Calculated properties

ordered HfS$_{1.5}$Te$_{0.5}$ (C2/m) (uniaxial strain ∥ [010]: +1%) was studied in HSE06+D3(BJ), where its computed E$_g$^dir equals 0.769 eV. Within DFT (r2SCAN), Hf5TiRh8In2 (P2/m) (-2.4% biaxial strain in the (100) plane) is found to have a DOS within ~0.4 eV of E$_F$ of 0.624 states/eV per atom, an elastic strain energy of 14.34 meV atom⁻¹ and a half-trace of the in-plane stress tensor (compression negative) of -5.156 GPa. NiPtGe$_2$ (Pm) was studied in DFT (r2SCAN), where its minimum first-shell distance around Ge equals 2.363 Å and its d$_{max}$ from Ge to its first coordination shell equals 2.961 Å. Within DFT (PBEsol), hexagonal NiSe (P63/mmc) is found to have a DOS within ~0.2 eV of E$_F$ of 0.595 states/eV per atom, a mean Fermi velocity ⟨v$_F$⟩ of 4.293 10⁵ m/s, an isotropic shear modulus μ (Hill approximation) of 31.34 GPa, a Young's modulus (Voigt–Reuss–Hill average) of 87.41 GPa, an elastic modulus C$_{11}$ of 190.4 GPa and an elastic modulus C$_{12}$ of 129.3 GPa. CuAuO (P2$_1$/m) (under biaxial strain of -1% in the (100) plane) was studied in HSEsol, where its computed E$_g$^dir equals 1.420 eV. Within DFT (r2SCAN), TaZr$_2$VSi$_4$ (Pmmm) (12 GPa) is found to have a unit-cell edge length a of 3.593 Å, a unit-cell edge length b of 4.425 Å, a c of 7.493 Å, a density ρ of 7.342 g/cc, a mean distance to the closest neighbouring atom of 2.553 Å and a mean Zr-site bond distance (CN = 12) of 2.837 Å. C14H10Ga2Cl4O4 (P-1) was studied in r2SCAN+D4, where its formation enthalpy equals -0.54 eV/atom. Within DFT (PBEsol), TiMoCo6 (Fm-3m) is found to have a bulk modulus K of 268 GPa. Ir$_2$MnGa (P4/mmm) was studied in DFT (PBEsol), where its computed band-gap energy equals 0.00 eV. TiCuF$_6$ (P-31c) was studied in DFT (r2SCAN), where its total magnetic moment per atom equals 0.12 μB per atom. Rh$_3$Mn$_2$Ge (P-3m1) (6 GPa) was studied in PBEsol+DMFT, where its largest lasting magnetic moment of any d shell in the paramagnetic regime equals 3.872 Bohr magnetons and its largest instantaneous d-electron local moment equals 3.984 Bohr magnetons. Ho$_2$CN$_2$O$_2$ (P-3m1) (10 GPa) was studied in DFT (r2SCAN), where its largest local magnetic moment (spin contribution) equals 3.901 Bohr magnetons. ScPtNS (P4/mmm) was studied in DFT (r2SCAN), where its DOS within ~0.2 eV of E$_F$ equals 0.221 states/eV per atom and its mean Fermi velocity ⟨v$_F$⟩ equals 10.54 10⁵ m/s. Within DFT (LDA), C7H5Br2NO2 (P-1) (remark: doubtful: it includes the strain energy of another functional's geometry) is found to have a formation enthalpy of -0.27 eV/atom. HfZr$_4$SiN$_2$ (P-6m2) (under biaxial strain of +2.4% in the (0001) plane) was studied in DFT (LDA), where its DOS within ~0.2 eV of E$_F$ equals 0.655 states/eV per atom. V$_2$Ba$_3$O$_3$S$_4$ (P6$_3$) was studied in hybrid DFT (HSE06) (remark: doubtful), where its computed band-gap energy equals 0.93 eV.